Simulation summary

[LDA] zinc-blende CdSe, under uniaxial strain of -1.5% in the [110] direction: lowest zone-center optical phonon frequency (negative if imaginary) = 177.4 cm⁻¹
[PBEsol] CdMgO3Zn [P3m1], P = 5 GPa: lowest zone-center optical phonon frequency (negative if imaginary) = 40.87 cm⁻¹, directionally averaged lattice thermal conductivity κL at 300 K = 12.07 W/(m K), lattice contribution to the thermal conductivity normal to the c axis at 300 K = 15.83 W/(m K), κph ∥ c at 300 K = 4.558 W/(m K), average lattice thermal conductivity of the isotopically pure crystal at 300 K = 12.67 W/(m K)
[r2SCAN] Ca2PbSe3 [P-3m1]: lowest zone-center optical phonon frequency (negative if imaginary) = 51.38 cm⁻¹, directionally averaged lattice thermal conductivity κL at 300 K = 1.957 W/(m K), lattice contribution to the thermal conductivity normal to the c axis at 300 K = 2.065 W/(m K), κph ∥ c at 300 K = 1.742 W/(m K), average lattice thermal conductivity of the isotopically pure crystal at 300 K = 1.982 W/(m K)
[PBEsol] Pd2Si [P4/nmm]: lowest zone-center optical phonon frequency (negative if imaginary) = 72.62 cm⁻¹, phonon-induced electrical resistivity parallel to the basal plane at 300 K = 18.88 μΩ cm, c-axis ρe-ph at 300 K = 21.69 μΩ cm, electron-phonon coupling constant λ = 0.203, electronic mean free path ℓ at 300 K = 16.88 nm; vs experimental value: Pd2Si (Fe2P type, P-62m): resistivity = 13.7 μΩ cm (single crystal, along c, 298 K); Pd2Si (P-62m): resistivity = 18.91 μΩ cm (single crystal, in the basal plane, 293 K)
[r2SCAN] Al3PSb2 [I-4m2], +1% isotropic strain within the (110) plane: lowest zone-center optical phonon frequency (negative if imaginary) = 67.92 cm⁻¹, directionally averaged lattice thermal conductivity κL at 300 K = 31.75 W/(m K), lattice contribution to the thermal conductivity normal to the c axis at 300 K = 35.45 W/(m K), average lattice thermal conductivity of the isotopically pure crystal at 300 K = 32.58 W/(m K)
[r2SCAN] Co3Ni2Pd [P-6m2], -0.5% isotropic strain within the (11-20) plane: lowest zone-center optical phonon frequency (negative if imaginary) = 65.05 cm⁻¹
[PBEsol] ordered Cs0.5Rb0.5BiS2 [C2], shear strain of +3.6% between the [100] and [010] directions: lowest zone-center optical phonon frequency (negative if imaginary) = 33.77 cm⁻¹
[rev-vdW-DF2] AgH6IrK2 [P-3m1]: lowest zone-center optical phonon frequency (negative if imaginary) = 24.27 cm⁻¹